First-principles data

Calculations on rhombohedral LiIrTe$_{2}$ (space group R-3m) with DFT (LDA) (remark: doubtful) yield a direction-averaged optical dielectric constant of 18.33 and a static refractive index n(0) averaged over directions of 4.281.
Calculations on CdHfO3 (space group R-3) (+0.8% biaxial strain in the (10-10) plane) with DFT-HSE06 yield a computed smallest direct gap of 4.647 eV, a ΔE vs. the undeformed cell of 1.106 meV per atom and an avg. in-plane stress (+ = tension) of 1.663 GPa.
With r2SCAN+SOC, we obtain for cubic NiAg$_{3}$ (space group Pm-3m) (remark: doubtful) a DOS within ~0.2 eV of E$_{F}$ of 0.469 states/eV per atom.
With CAM-B3LYP, we obtain for orthorhombic Rb$_{2}$K$_{2}$SeS (space group Pmn2$_{1}$) (under biaxial strain of +0.5% in the (010) plane) a computed band gap of 5.69 eV.
Calculations on tetragonal CsLiSe (space group P4/nmm) with DFT-r2SCAN (remark: doubtful) yield a m$_{e}$* of 0.65 m_e.
With DFT-PBEsol, we obtain for CaCu2SeS (space group C2/m) a bulk elastic modulus of 80 GPa.
Calculations on orthorhombic LaGdGa$_{2}$Al$_{6}$ (space group Amm2) with PET-OMat-S (machine-learned potential) yield a bulk elastic modulus of 71 GPa.
With PET-OMAD-S (machine-learned potential), we obtain for trigonal Al$_{6}$P$_{2}$AsSb$_{3}$ (space group P3m1) (under biaxial strain of -1.5% in the (11-20) plane) a V/N of 24.5 A^3/atom.